Calculations on H2TeNF5 [P21] with PBEsol+D3 yield a hole eff. mass (directional harmonic avg.) of 4.657 m_e.
Calculations on monoclinic C6H16I2N2Pd [C2/c, #15] (under an applied pressure of 1 GPa) with r²SCAN+rVV10 (remark: doubtful) yield a hole eff. mass (directional harmonic avg.) of 1.986 m_e.